Calculated properties

compound	symmetry	case	theory	remark	result
baryte (BaO₄S)	-	(100)-oriented surface, 8.8 Å film	HSE12+SOC	-	calculated direct band gap 6.693 eV
PbTe2	Pnnm	-	HSE06	-	calculated direct band gap 0.889 eV
TaNb5Co4Cu2	I4/mmm	-	MACE-MPA-0 (machine-learned potential)	-	average volume per atom 14.5 A^3/atom
Br₆Cs₂I₃Rb	C2/m	-	PET-OMat-S (machine-learned potential)	-	transverse sound velocity v_t of the polycrystalline aggregate 0.893 km s⁻¹; θ_D from the mean sound velocity 84.75 K
SnFBr	P21/m	sheet, 3 layers	HSEsol	doubtful: the cells may differ in a second way, such as a distortion that only some of them made, so their differences needn't come from the stated change	IP 6.13 eV
B₃Mo₅	Fmmm	carbon-on-boron substitution (10-fold site), 1 in 12	r²SCAN	-	substitution energy E_sub 2.03 eV
PdRh₂	P-3m1	zinc-on-palladium substitution, 1 in 9	PBEsol	-	density of electronic states g(E) within roughly 0.4 eV on either side of the Fermi level 1.441 states/eV per atom
PdPt₂Zn₃Zr₃	P-62m	(10-10)-oriented surface, 6.2 Å film	LDA	-	work function Φ 3.66 eV